## RhPt$_{3}$Zn$_{4}$ [P4/mmm], Pd substituting for Pt (site 2 of 3), 16.7% Pd doping
OFR2 results
density of states within about 0.4 eV of the Fermi level: 0.255 states/eV per atom

## Hg$_{4}$Ag$_{5}$ [I4/mmm]
GGA-PBEsol results
volume: 18.7 Å³ per atom

## Co2AlGe [Fm-3m], Si substituting for Al, 1 in 8
r²SCAN+rVV10 results
substitution energy: 0.36 eV

## Sc$_{3}$AgRh$_{2}$Ge$_{3}$ [Amm2]
PBEsol+DMFT results
largest lasting moment of a d shell in the paramagnet: 0.054 μB
largest instantaneous moment of a d shell: 1.191 μB
mass enhancement of the quasiparticles: 1.043

## fergusonite lutetium tantalate [C2/c], Cr substituting for Lu, 1 out of 4
r²SCAN results
net spin moment of the cell: 3 μB
largest spin moment on one atom: 2.578 μB

## Ta$_{2}$NbSiC$_{4}$ [P3m1]
r²SCAN+SOC results
density of states within about 0.4 eV of the Fermi level: 0.377 states/eV per atom

## In2Al3P4Sb [Cm]
GGA-PBEsol results
remark: without LO-TO splitting
highest zone-center phonon: 424 cm⁻¹

## PbSnSTe [Cm], (010) surface, 4.3 Å film
GGA-PBEsol results
surface energy: 0.24 J/m²

## EuGe2-type barium disilicide
TPSS results
density of states within about 0.4 eV of the Fermi level: 0.308 states/eV per atom

## Ag$_{2}$ZnTiSe$_{4}$ [C2]
HSE06 results
volume: 25.3 Å³ per atom

## ScNiAl [P31m], neutral Ni vacancy (9-fold site), supercell size: 27 atoms, reference: pure elements
HSE06 results
remark: doubtful: it includes the strain energy of another functional's geometry
formation energy: 1.50 eV

## L12 CrPd$_{3}$, neutral interstitial H atom, 32-atom supercell, Cr-rich conditions
MACE-MPA-0 (machine-learned potential) results
formation energy: -0.16 eV